Calculated properties

r²SCAN predicts that FeRhSn4 (space group I422) has a mean net atomic charge of Fe from Bader analysis of 0.09 e, a mean net atomic charge of Rh from Bader analysis of -0.87 e and a mean net atomic charge of Sn from Bader analysis of 0.20 e.

r²SCAN gives orthorhombic NbRu<sub>6</sub>Al<sub>5</sub> (space group #65) a mean net atomic charge of Nb from Bader analysis of 1.37 e, a mean net atomic charge of Ru from Bader analysis of -1.89 e and a mean net atomic charge of Al from Bader analysis of 2.00 e.

r2SCAN+U predicts that CoRuF6 (space group R-3) has a mean net atomic charge of Co from Bader analysis of 1.61 e, a mean net atomic charge of Ru from Bader analysis of 2.24 e and a mean net atomic charge of F from Bader analysis of -0.64 e.

r2SCAN+U predicts that triclinic Fr<sub>2</sub>Li<sub>2</sub>CoO<sub>4</sub> (space group #2) has a mean net atomic charge of Fr from Bader analysis of 0.84 e, a mean net atomic charge of Li from Bader analysis of 0.89 e, a mean net atomic charge of Co from Bader analysis of 1.67 e and a mean net atomic charge of O from Bader analysis of -1.28 e.

r2SCAN+rVV10 gives rhombohedral CsCeS<sub>2</sub> (space group #166) a mean net atomic charge of Cs from Bader analysis of 0.79 e, a mean net atomic charge of Ce from Bader analysis of 1.89 e and a mean net atomic charge of S from Bader analysis of -1.34 e.

r²SCAN predicts that Sr2LuPaO6 (space group P21/c) has a mean net atomic charge of Sr from Bader analysis of 1.61 e, a mean net atomic charge of Lu from Bader analysis of 2.19 e, a mean net atomic charge of Pa from Bader analysis of 2.89 e and a mean net atomic charge of O from Bader analysis of -1.38 e.

r²SCAN predicts that cubic CaLaAuGa (space group #216) has a mean net atomic charge of Ca from Bader analysis of 1.37 e, a mean net atomic charge of La from Bader analysis of 1.39 e, a mean net atomic charge of Au from Bader analysis of -1.54 e and a mean net atomic charge of Ga from Bader analysis of -1.22 e.

r2SCAN+rVV10 predicts that monoclinic Y<sub>6</sub>BiAs<sub>2</sub>Se<sub>3</sub> (space group #12) has a mean net atomic charge of Y from Bader analysis of 1.74 e, a mean net atomic charge of Bi from Bader analysis of -1.71 e, a mean net atomic charge of As from Bader analysis of -2.01 e and a mean net atomic charge of Se from Bader analysis of -1.57 e.

r²SCAN predicts that cubic YAg<sub>5</sub> (space group #216) has a mean net atomic charge of Y from Bader analysis of 1.75 e and a mean net atomic charge of Ag from Bader analysis of -0.35 e.

r²SCAN predicts that tetragonal NbW<sub>4</sub>Cr (space group #123) has a mean net atomic charge of Nb from Bader analysis of 0.72 e, a mean net atomic charge of W from Bader analysis of -0.25 e and a mean net atomic charge of Cr from Bader analysis of 0.29 e.

r²SCAN gives monoclinic Li<sub>4</sub>GeRuO<sub>6</sub> (space group #5) a mean net atomic charge of Li from Bader analysis of 0.90 e, a mean net atomic charge of Ge from Bader analysis of 2.47 e, a mean net atomic charge of Ru from Bader analysis of 1.80 e and a mean net atomic charge of O from Bader analysis of -1.31 e.

r²SCAN gives LaScNi2As2 (space group P-3m1) a mean net atomic charge of La from Bader analysis of 1.52 e, a mean net atomic charge of Sc from Bader analysis of 1.61 e, a mean net atomic charge of Ni from Bader analysis of -0.41 e and a mean net atomic charge of As from Bader analysis of -1.16 e.

r²SCAN predicts that trigonal Li<sub>6</sub>Gd<sub>2</sub>UN<sub>6</sub> (space group #162) has a mean net atomic charge of Li from Bader analysis of 0.85 e, a mean net atomic charge of Gd from Bader analysis of 1.86 e, a mean net atomic charge of U from Bader analysis of 2.42 e and a mean net atomic charge of N from Bader analysis of -1.88 e.

r2SCAN+U gives monoclinic NiP<sub>4</sub>O<sub>11</sub> (space group #14) a mean net atomic charge of Ni from Bader analysis of 1.51 e, a mean net atomic charge of P from Bader analysis of 3.88 e and a mean net atomic charge of O from Bader analysis of -1.55 e.

r²SCAN predicts that orthorhombic RbUIrO<sub>6</sub> (space group #74) has a mean net atomic charge of Rb from Bader analysis of 0.92 e, a mean net atomic charge of U from Bader analysis of 3.00 e, a mean net atomic charge of Ir from Bader analysis of 2.20 e and a mean net atomic charge of O from Bader analysis of -1.02 e.

r²SCAN predicts that orthorhombic Ag<sub>14</sub>AuGa (space group #38) has a mean net atomic charge of Ag from Bader analysis of 0.01 e, a mean net atomic charge of Au from Bader analysis of -0.44 e and a mean net atomic charge of Ga from Bader analysis of 0.35 e.